DFT results

AlCo₆Sn₅ (Cmmm), biaxially strained by +3.6% in the (010) plane, cell otherwise fixed
functional: r2SCAN meta-GGA
nearest-neighbor distance averaged over all atoms: 2.658 Å
shortest center-to-vertex distance in the Co coordination polyhedron: 2.635 Å
first-shell Co bond distance (max.): 3.318 Å

TiFeNi2 (I4/mmm), on the lattice of TiFePt2
functional: r2SCAN meta-GGA
remark: doubtful
nearest-neighbor distance averaged over all atoms: 2.726 Å
Ni-site bond length averaged over the 12 nearest neighbours: 2.734 Å